[r2SCAN+SOC] ordered Ba0.2Sr0.8S (Immm), hole transport: Seebeck coefficient at 300 K (doping 1e+18 per cm³) = 566 μV/K, Seebeck coefficient at 300 K (doping 1e+19 per cm³) = 372 μV/K, Seebeck coefficient at 300 K (doping 1e+20 per cm³) = 200 μV/K, Seebeck coefficient at 300 K (doping 1e+21 per cm³) = 93 μV/K